According to DFT (r2SCAN), LaYO2Te (I4mm, tetragonal) has an elastic constant C44 of 14.71 GPa, a Poisson's ratio (Hill average) of 0.314, a longitudinal speed of sound in a polycrystal of 4.449 km/s, a transverse speed of sound in a polycrystal of 2.315 km/s and an elastic Debye temperature of 280.4 K.